* Y2InP (R-3m): DFT-PBEsol bulk modulus B 65 GPa